Compound  System  Method  Remark  Result
V_Ga near the interface of pseudomorphic Al0.25Ga0.75N on GaN(0001)  6.1 Å inside Al0.25Ga0.75N, measured from interface 2 with the N-polar (000-1) face of GaN, bonded to 4 N  DFT-HSE06  one site in one model; the defect moves or rebonds away from this site; includes a wider rearrangement of the stack; not converged with the cell's size; this method missed its lab check  defect effective U parameter centered on charge state +3 0.99 eV
oxygen interstitial close to the amorphous HfO2/amorphous InGaZnO4 interface  3.2 Å into the amorphous HfO2 from interface 2, bonded to 1 Hf + 1 O at charge +2, bonded to 1 Ga + 2 In + 1 Zn at charge -2  TASK  one site in one model; the defect moves or rebonds away from this site; its depth differs with its charge; the same calculation in HSE06 missed its lab check  defect effective U parameter centered on charge state 0 1.92 eV
near-interfacial C_i defect in the SiO2-on-4H-SiC(1-100) structure  located 0.6 Å from interface 2 within a-SiO2, at q = +2 bonded to 1 C + 1 O, at q = -2 bonded to 1 C + 2 Si  HISS  one site in one model; the same calculation in HSE06 missed its lab check  defect effective U parameter centered on charge state +1 1.41 eV; defect effective U parameter centered on charge state 0 1.36 eV
Si on Hf's site near the interface of monoclinic HfO2(001) on amorphous SiO2  0.4 Å into the monoclinic HfO2 from interface 2, at a site bonded to 7 O  DFT-r2SCAN  one site in one model; includes a wider rearrangement of the stack; involves a charge at which the stack's own anions bond to each other; the same calculation in HSE06 missed its lab check  defect effective U parameter centered on charge state +1 -0.23 eV
interstitial oxygen near the interfaces of SiO2 with the two polar faces of Al0.25Ga0.75N  0.5 Å into the amorphous SiO2 from interface 2, the N face, (000-1), of Al0.25Ga0.75N against SiO2, bonded to 1 Ga + 1 Si at charge +2, bonded to 1 Ga + 1 Si at charge -2  HISS  one site in one model; includes a wider rearrangement of the stack; the defect moves or rebonds away from this site; not converged with the cell's size; the same calculation in HSE06 missed its lab check  defect effective U parameter centered on charge state +1 0.73 eV
O_i near the HfO2/GaN(0001) interface  3.3 Å into the GaN from interface 1, the Ga face, (0001), of GaN against HfO2, bonded to 4 Ga at charge +2, bonded to 2 Ga + 1 N at charge 0  DFT-r2SCAN  one site in one model; includes a wider rearrangement of the stack; the defect moves or rebonds away from this site; the same calculation in HSE06 missed its lab check  defect effective U parameter centered on charge state +1 0.03 eV
an O vacancy near the interface of amorphous La2O3 on amorphous HfO2  0.5 Å into the amorphous La2O3 from interface 1, at a site bonded to 1 Hf + 3 La  DFT-HSE06  one site in one model; this method missed its lab check  defect effective U parameter centered on charge state 0 0.61 eV; defect effective U parameter centered on charge state -1 0.27 eV
V_Si defect in the near-interface region of SiO2-on-Si0.75Ge0.25(001) with Si0.75Ge0.25 pseudomorphically strained to Si  3.5 Å into Si0.75Ge0.25 from interface 1, local environment 1 Ge + 3 Si  HISS  one site in one model; a nearby site is lower; a lower state of another sort isn't counted; includes a wider rearrangement of the stack; not converged with the cell's size; the same calculation in HSE06 missed its lab check  defect effective U parameter centered on charge state 0 0.86 eV; defect effective U parameter centered on charge state -1 0.50 eV